First-principles data

| formula | space group | functional | result |
|---|---|---|---|
| TcTi4Si3 | I4/mcm, tetragonal | DFT-r2SCAN | decomposition energy (negative if stable) 5 meV atom⁻¹; DOS at the Fermi level 0.42 per eV per atom |
| Ag2HgS2 | C2/m | an optimally tuned hybrid (PBE-based) | tuned short-range exact-exchange mixing parameter 21.9 %; spatial spread of the Wannier orbital on which the hybrid functional is tuned 3.07 Å² |
| H6O2NaAl3F12 | P6_3/mmc, hexagonal | G0W0@r2SCAN | calculated G0W0+SOC direct band gap 12.76 eV; calculated offset of the smallest direct gap above the band gap in G0W0 with SOC 0.00 eV |
| RuTa2B2 | I4/mmm, tetragonal | DFT-r2SCAN | magnetic moment 0.0 μ_B/atom |